LDA gives a neutral Cl interstitial in MnCl4 [P2/c] (30-atom cell) a calculated ε(lowest unoccupied) − ε(highest occupied) of 0.162 eV.
OFR2 gives MgHg4SeTe4 [Imm2] a calculated ε(lowest unoccupied) − ε(highest occupied) of 0.000 eV.
LDA gives a neutral germanium-site vacancy (site 5 of 6) in Sn$_2$Si$_2$Ge$_3$ [P1] (42-atom supercell) a calculated ε(lowest unoccupied) − ε(highest occupied) of 0.000 eV.
HSE06 predicts that substitutional silver (site 1 of 3) in open-framework silicon (Si24) (4.17% Ag doping) has a calculated ε(lowest unoccupied) − ε(highest occupied) of 0.000 eV.
optB88-vdW gives Li substituting for Hg (site 1 of 8) in Hg2SeTe [R3m] (12.5% Li) a calculated ε(lowest unoccupied) − ε(highest occupied) of 0.000 eV.
LDA gives a neutral phosphorus antisite on the indium site (site 1 of 3) in ordered In$_{0.875}$Ga$_{0.125}$P [Fmm2] (32-atom supercell) a calculated ε(lowest unoccupied) − ε(highest occupied) of 0.000 eV.
PBEsol predicts that a nitrogen-for-oxygen substitution (2-fold site) in nickel metavanadate [Amm2] (4.17% N doping) has a calculated ε(lowest unoccupied) − ε(highest occupied) of 0.026 eV.
optB88-vdW predicts that a silicon-for-oxygen substitution in delafossite CuYO$_2$ [R$\bar{3}$m] (12.5% Si doping) has a calculated ε(lowest unoccupied) − ε(highest occupied) of 0.297 eV.